Computed values

Compound & Symmetry & Case & Method & Remark & Result \\
\hline
β-ZrF$_{4}$ (100) facet & - & ligand transfer F* + CH3COCl → Cl* + CH3COF, which hands Cl to a top Zr atom (originally bonded to 6 F), 1.54 nm² surface cell & transition-state theory on r²SCAN+rVV10 & this method missed its lab check on barriers; a higher saddle may lie on the way; a lower path may exist; the products lie above the transition state & log10 of the rate per vacant site in s⁻¹ for barrier crossing from the gas phase, 1 Torr and 250 °C 2.9; log10 of the rate per vacant site in s⁻¹ for barrier crossing from the gas phase, 1 Torr and 350 °C 2.5; log10 k$_{ads}$→TS (s⁻¹) at 150 °C, adsorbed state as reactant 1.4; log10 k$_{ads}$→TS (s⁻¹) at 250 °C, adsorbed state as reactant 3.7; log10 k$_{ads}$→TS (s⁻¹) at 350 °C, adsorbed state as reactant 5.2 \\
bare TiC(100) surface & - & ordered monolayer of the carboxylic acid C5H10O2 (R-COOH → RCOO* + ½ H2, R = butyl), 3.57 × 10¹⁴ molecules/cm², 1 per cell & rev-vdW-DF2 & this kind of calculation missed its lab check; such tilts were far too large & angle between the chain axis and the surface normal 67 deg \\
bare Ru(0001) & - & band of the antisymmetric Pt-C stretch of CH3 bonded to Pt (2 modes per cell) at the reacting site after the step Pt(MeCp)Me3 → C9H15Pt* + H* (Pt(MeCp)Me3 dissociates at a C-H bond of the ring's methyl), 1.0 nm² cell & r²SCAN+rVV10 & not checked against measurements; the product may have lower forms & absolute IR intensity A per cell (E-field perpendicular to the surface) 6.1 km/mol \\
shorted metal-insulator-metal capacitor with CoAl(110) electrodes and a wurtzite ZnO(0001) dielectric & - & 8 cation planes thick, CsCl-type CoAl strained to fit the film, single domain, at the interface that the polarization points toward & r²SCAN+rVV10 & not checked against measurements; an interface reacted & interfacial Zn–Al contact density (Zn in the film, Al in the electrode) 11.1 per nm²; minimum Zn(film)–Al(electrode) interatomic distance d$_{min}$ 2.56 angstrom; average Zn(film)–Al(electrode) contact distance 2.66 angstrom; interfacial Zn–Co contact density (Zn in the film, Co in the electrode) 17.7 per nm²; minimum Zn(film)–Co(electrode) interatomic distance d$_{min}$ 2.64 angstrom; average Zn(film)–Co(electrode) contact distance 2.78 angstrom \\
t-Hf$_{0.5}$Zr$_{0.5}$O$_{2}$ (101) slab in vacuum (P42/nmc, 6 cation layers) & - & indexed on a 3.6 × 3.6 × 5.2 Å cell, Hf and Zr in alternate planes, 1×2 cell, bare, doped with 2 La for Hf and 1 O vacancy per 90 Å² cell, dopants in the outermost cation layer at the face with the lower vacuum level before doping & r²SCAN+rVV10 & this method missed its lab check; the doped film is only metastable with the dopants in the middle & E$_{seg}$ vs. slab center (negative favors segregation) -1.700 eV per La \\
surface-hydroxylated α-Al$_{2}$O$_{3}$(0001) with bridge-bonded OH at an areal density of 15.3 nm⁻² & - & band of the O-H stretch of hydrogen-bonded OH bonded to two Al (the lower in wavenumber of 2 such; one mode per cell) at the reacting site after the step O-H* + SiPh(OMe)3 → O-SiPh(OMe)2* + MeOH, cell area 1.4 nm² & r²SCAN+rVV10 & such values missed their lab check in r2SCAN+rVV10; the product may have lower forms & harmonic vibrational wavenumber ν̃ 3610 cm⁻¹; harmonic frequency ω of the deuterated analog (D for H) 2629 cm⁻¹ \\
amorphous InGaZnO4 of low density (4.75 g/cm³) & - & O atom (neighbours Ga at 1.82 Å (which has 4 O), Zn at 1.86 Å (3 O), Zn at 1.88 Å (3 O); 3.32 Å from the defect) at an O vacancy (charge 0; the missing O was bonded to 1 In, 1 Ga and 1 Zn; nearest metals In at 1.7 Å, Ga at 1.7 Å, Zn at 2.4 Å, Ga at 3.0 Å and Zn at 3.7 Å) & LAK with a full core hole on r²SCAN geometries & such values missed their lab check; a learned potential made the glass & O K-edge XAS onset shift vs. the same atom in the defect-free structure -0.02 eV; O K-edge absorption centroid shift relative to the same atom without the defect 0.13 eV \\
ordered Hf$_{0.5}$Zr$_{0.5}$O$_{2}$ & #7 & complex formed by F on the O site and F on the O site (F$_\text{O}$–F$_\text{O}$), polar orthorhombic phase, Hf and Zr in alternating (001) planes, charge state -1, S = 1/2, at the O site with 1 Hf and 2 Zr neighbours (mean 2.11 Å) and the O site with 1 Hf and 2 Zr neighbours (mean 2.11 Å), approximate C1 symmetry & r²SCAN on HSE06 geometries & this charge is never the stable one & net spin magnetization summed over all F sites 0.10 electrons; net spin magnetization summed over all Hf sites 0.07 electrons; net spin magnetization summed over all O sites 0.21 electrons; net spin magnetization summed over all Zr sites 0.62 electrons \\
amorphous indium gallium zinc oxide with an atomic ratio of In:Ga:Zn = 2:3:1 & - & O atom (bonded to 2 In and 2 Zn; 3.60 Å from the defect) at an O vacancy (charge 0; the missing O was bonded to 1 In, 1 Ga and 2 Zn; nearest metals Ga at 1.3 Å, Zn at 1.8 Å, Zn at 1.9 Å, In at 2.4 Å and In at 3.3 Å) & LAK on r²SCAN geometries & such values missed their lab check; a learned potential made the glass & NQCC C_Q for ¹⁷O -2.15 MHz \\
amorphous Si3N4 with 4.3 NH2 and 4.3 NH per nm² & - & band of the N-H stretch of weakly hydrogen-bonded NH bonded to Hf and two Si (one mode per cell) at the reacting site after the step N-H* + Hf(NMe2)4 → N-Hf(NMe2)3* + HNMe2, 1.2 nm² cell & GGA-PBEsol & not checked against measurements; one small patch, and a learned potential made the glass; the product may have lower forms & absolute IR intensity A per cell (E-field perpendicular to the surface) 1.5 km/mol \\
reaction Al(CH$_{3}$CH(CH$_{2}$)CH$_{3}$)(EtCp)* → Al(EtCp)* + CH$_{3}$CH(CH$_{2}$)CH$_{3}$* on Al/Ru-terminated RuAl(110) & - & - & harmonic transition-state theory on rev-vdW-DF2 & this method missed its lab check on barriers & log10 of the reverse rate constant in s⁻¹ at 300 °C, per site at unit coverages 7.0 \\
a-InGaO (In:Ga = 1:2) & - & O atom (neighbours Ga at 1.85 Å (which has 4 O), In at 2.09 Å (6 O), In at 2.14 Å (5 O)), pristine structure from quench run 1, 1 eV line broadening, absolute energy scale set by the measured peak of ZnO & r²SCAN with half a core hole & not checked against measurements; a learned potential made the glass & cross section at the 1st of 2 maxima in the O K-edge NEXAFS spectrum 0.84 Mb; oxygen K-edge photoabsorption cross section at peak 2 of 2 1.18 Mb \\
amorphous In-Ga-Zn oxide (In:Ga:Zn = 1:3:6) & - & Zn atom (bonded to 4 O; 2.84 Å from the defect) at an O vacancy (charge +2; the missing O was bonded to 1 Ga and 3 Zn; nearest metals Zn at 2.0 Å, Zn at 2.5 Å, Zn at 2.8 Å, Zn at 2.8 Å and Ga at 3.0 Å) & r²SCAN & not checked against measurements; a learned potential made the glass; includes a lasting rearrangement of the glass; without the cell's charged background, about 0.2 eV higher per unit of positive charge; with the core hole its sign may differ & initial-state Zn 1s core-level binding energy shift relative to the Zn average in the defect-free film -0.06 eV; ΔE$_{B}$(Zn 1s, initial state) with respect to the same site in the defect-free cell 0.24 eV \\
the aqueous cleavage of the Si-O bond of Si(C(CH3)3)(OH)2-OSiH3 (a cluster model of a low-k film or a silane's monolayer) by HF & - & 3 further explicit waters, etchant at 1 mol/L, associative path & r²SCAN-D4/SMD//B3LYP-D4 & this method missed its lab check; the change with temperature is unreliable & log10(k$_{Eyring}$/s⁻¹) per bond at 80 °C with 1 mol/L etchant 0.7 \\
the reaction SiH3N(C(CH3)(NCH(CH3)2))(CH(CH3)2)* → SiH2N(C(CH3)(NCH(CH3)2))(CH(CH3)2)* + H* on Co/Si-terminated CoSi2(110) & - & - & rev-vdW-DF2 & it probably has a faster way to split & Si-H bond length in the transition state (breaking bond) 1.76 angstrom; magnitude of the imaginary frequency at the transition state in the rigid-slab approximation 253 cm⁻¹; net charge on the adsorbate at the saddle point (Bader partitioning) -0.23 e; ΔZPE‡ (forward) -0.11 eV \\
tantalum (Ta) & #229 & randomly distributed substitutional Sn on Ta sites, defect-to-lattice-site ratio 6.0:100 & r²SCAN on PBEsol geometries & - & approx. Ta share of PDOS(E$_{F}$) 99 %; approx. Sn share of PDOS(E$_{F}$) 1 % \\
bromellite (beryllium oxide) & - & Rh on the Be site (Rh$_\text{Be}$) & r²SCAN & the spin is unsure & number of singly occupied orbitals in the +3 charge state 0.0; number of singly occupied orbitals in the +2 charge state 1; number of singly occupied orbitals in the +1 charge state 2; number of singly occupied orbitals in the 0 charge state 3; number of singly occupied orbitals in the -1 charge state 2; number of singly occupied orbitals in the -2 charge state 1 \\
amorphous HfO$_{2}$ surface with F at an areal density of 6.7 atoms/nm² & - & Si atom (in Cl5Si2; bonded to 3 Cl and Si) of reacted Si2Cl6 (split into Cl5FSi2 (with F from the slab, on Hf) and Cl (on Hf)), at a coverage of 0.84/nm² & r²SCAN ΔSCF on r²SCAN+rVV10 geometries & not checked against measurements; one small patch, and a learned potential made the glass; the surface is metastable, as it has a lower form; other products may be lower & Si 2p3/2 XPS chemical shift referenced to the Si atom bonded to Si and 3 Cl in the free Si$_{2}$Cl$_{6}$ molecule -0.10 eV; ΔBE_initial-state(Si 2p3/2) vs. Si bonded to 3 Cl and Si in Si$_{2}$Cl$_{6}$(g) 0.69 eV; relaxation contribution to the Si 2p3/2 chemical shift, referenced to silicon bonded to 3 Cl and one Si in the free Si$_{2}$Cl$_{6}$ molecule -0.79 eV \\
hydroxylated wurtzite ZnO(0001), with 5.6 bridging OH per nm² & - & surface O atom (bonded to 2 Zn, and to Sn of the adsorbate; 0.2 Å above the adsorbate-free surface's top heavy atom) beside the adsorbed product of the step O-H* + SnMe(NMe2)3 → O-SnMe(NMe2)2* + HNMe2, coverage 0.92 per nm² & HSE06 ΔSCF on r²SCAN+rVV10 geometries & its lab check passed, but had no case like this; the slab has an unscreened polarization field; the slab's own field lowers the top's lines by roughly 0.2 eV against the substrate's; the product may have lower forms & O 1s binding energy (referenced to the vacuum level of the adsorbate-free surface, calibrated to one measured line) 532.24 eV; O 1s CLS relative to the substrate component -0.88 eV \\
tantalum nitride (TaN) & #187 & WC-type phase, under pure shear stress on (11$\bar{2}$0) along [0001] & r²SCAN & past the first instability in r2SCAN & true shear stress at a shear strain of 17.5% 34.5 GPa; true shear stress at a shear strain of 21% 37.0 GPa; true shear stress at a shear strain of 24.5% 37.7 GPa; true shear stress at a shear strain of 28% 36.5 GPa \\
amorphous indium gallium zinc oxide with an atomic ratio of In:Ga:Zn = 2:1:3 & - & In atom (neighbours O at 2.07, 2.12, 2.12 and 2.19 Å; H at 1.77 Å; nearest metal Zn at 2.86 Å; 1.77 Å from the defect) at interstitial H (charge -1; as H on metal; nearest metals In at 1.8 Å, Zn at 2.4 Å, Zn at 2.5 Å, In at 2.8 Å and Zn at 3.0 Å) & r²SCAN & not checked against measurements; a learned potential made the glass; usually not the lowest form at this charge; without the cell's charged background, about 0.2 eV higher per unit of positive charge; with the core hole its sign may differ & initial-state In 1s core-level binding energy shift relative to the In average in the defect-free film -0.20 eV; ΔE$_{B}$(In 1s, initial state) with respect to the same site in the defect-free cell -0.52 eV \\
Sb2Te3 & - & recoiling Te atom, tetradymite structure, bonded to 3 Sb, 140-atom cell at 0 K, at r2SCAN+rVV10's lattice, kicked along [0.93 -1 0.07 -0.01], 36° from pointing at a bonded neighbour, on a line that passes 1.8 Å from the Sb atom 2.4 Å ahead & r²SCAN molecular dynamics & not checked against measurements; from the kinematics of one head-on collision with a free atom & E$_{min}$ of Xe ions to transfer E$_{d}$ (any surviving defect) 7.93 eV; threshold electron energy for any lasting knock-on damage 345 keV \\
Bi-for-Ta substitution in amorphous Cu$_{50}$Ta$_{50}$ & - & mean of the per-site values & PBEsol on r²SCAN geometries & not checked against measurements; a learned potential made the glass; some hops end in hardly any well; only 2 sites gave a value; sites were chosen for an easy hop of the host's atom & vacancy-mediated migration barrier into an adjacent Ta vacancy 0.15 eV \\
saddle point for O migration into the Pd(111) surface & - & 5.0 atoms of O per nm² adsorbed (3 per cell), weakest-bound atom between its most favourable site at most 2.15 Å below the surface and its most favourable site 2.15–4.3 Å below, the others remaining on the surface & rev-vdW-DF2 & - & Δz of O from the topmost clean-surface atoms (positive outward) -1.97 angstrom; r(O–nearest Pd) 1.89 angstrom; distance from O to its nearest O neighbor in the adlayer 3.15 angstrom; Bader charge on O -0.72 e \\
β-gallium oxide & - & complex formed by a Ga vacancy defect and Zr on the Ga site (v$_\text{Ga}$–Zr$_\text{Ga}$), on Ga bonded to 4 O at 1.84 Å on average and Ga bonded to 4 O at 1.84 Å on average, magnetization 1 μB per cell at charge -1 and 0 μB per cell at charge -2, not the lowest-energy form at charge -1 & r²SCAN & it has rearranged away from the named sites; one charge is never the lowest (negative U) & configuration-coordinate difference ΔQ between the q = -1 and q = -2 equilibrium geometries 2.39 amu^½ Å; maximum ionic displacement between the -1 and -2 charge states 0.12 angstrom \\
initially bare TiN(100), then modified (added O: 8.4 per nm²) & - & recoil ejection of TiO from the surface, kick along the outward normal to the group TiO as a whole with ligands that it shared with its neighbours, which has 5 Ti-N and 1 O-Ti bonds to the surface and whose Ti lies 1.80 Å below the highest atom, 0.71 nm² cell at 0 K, one trajectory after a recoil of 13.85 eV & r²SCAN molecular dynamics & - & potential energy gain after 8.37 fs 1.51 eV; potential energy gain after 17.6 fs 4.05 eV; potential energy gain after 28.06 fs 6.14 eV; potential energy gain after 39.82 fs 6.81 eV; potential energy gain after 52.42 fs 6.80 eV; potential energy gain after 67.57 fs 7.60 eV \\
diamond-cubic Ge & Fd-3m & Sn on Ge's site next to interstitial F, at the measured lattice, charge +1, C1 but nearly Cs symmetry, local vibrational mode: the highest of 2, an asymmetric Ge-F-Sn stretch & HSE & - & harmonic vibrational frequency (64-site supercell, single k-point) 536 cm⁻¹ \\
hexagonal lanthanum oxide & #164 & Ni on the La site (Ni$_\text{La}$), charge +1, spin 2, about Cs symmetry, nucleus: Ni with 4 O at 1.86 to 1.93 Å, part of the defect and with the most spin & r²SCAN on HSE06 geometries & not checked against measurements; a lower, rearranged state exists & ⁶¹Ni quadrupole coupling constant -29.6 MHz \\
CuAu-ordered Ga$_{0.5}$Al$_{0.5}$As & - & Ni on the Al site (Ni$_\text{Al}$), ordered phase of the alloy & HSE & this method missed its lab check & most positive thermodynamically stable charge state 0.00 e \\
(100)-oriented Si$_{0.5}$Ge$_{0.5}$ (2×1 surface reconstruction, termination of 1 Cl/dimer atom) & - & one impact of a neutral 50 eV Ar atom, impinging normally, impact parameters 1.58 Å (Cl, 1.9 Å above the top) and 1.82 Å (Si, 2.5 Å below the top), slab 0 K, at the peak-force instant for the projectile & r²SCAN molecular dynamics & the slab is thin for this impact; one trajectory, not a mean & projectile position along the inward surface normal, with the highest host atom as zero 2.83 angstrom \\
4H-silicon carbide & - & complex formed by Si on the C site and Mg on the Si site (Si$_\text{C}$–Mg$_\text{Si}$), 4H polytype, charge +3, spin 1/2, on the quasi-cubic site of C and the quasi-cubic site of Si, about Cs symmetry, nucleus: C with 4 Si at 1.83 to 1.89 Å, 1.83 Å from the atom with the most spin, mean of 2 alike & HSE & - & A$_{iso}$(¹³C) 13.9 MHz; anisotropic ¹³C HFC A$_{aniso}$ (A∥ = A$_{iso}$ + 2A_aniso) 4.77 MHz; integrated spin magnetization in the atom's Voronoi volume 0.046 electrons; net s-electron spin within the atom's projector augmented-wave sphere 0.003 electrons; atomic p spin population ρ$_{p}$ (PAW sphere) 0.021 electrons \\
bare Au(111) surface & - & ordered monolayer of C6H6O (R-OH → RO* + ½ H2, R = phenyl), 3.43 × 10¹⁴ molecules/cm², 1 per cell & r²SCAN+rVV10 on rev-vdW-DF2 geometries & this kind of calculation missed its lab check; such changes were mostly too negative; without the herringbone reconstruction & work function change upon coating -0.34 eV \\